Formula, Method, Remark, Result
PdSi(111) [Pnma] on top of AgInO2(01-12) [R-3m], r2SCAN+rVV10, -, d_min (film–substrate) 1.67 angstrom; interface dipole Δ 0.40 eV
AuIn2 on an AlP(001) substrate, DFT-r2SCAN, -, interfacial energy γ 0.94 J m⁻²
"BaxSr1−xHfO3 (x = 0.5)/SrHfO3 heterostructure, strained to SrHfO3 (001)", a dielectric-dependent hybrid + spin-orbit coupling, -, valence band offset of Ba0.5Sr0.5HfO3 with respect to SrHfO3 0.052 eV; computed band gap of Ba0.5Sr0.5HfO3 6.010 eV; computed band gap of SrHfO3 6.437 eV
ScSe(100) [Fm-3m] on top of ZrO2(001) [P4_2/nmc], r2SCAN+rVV10, this method failed a lab check: work of separation, ideal work of separation (W_sep) 1.27 J m⁻²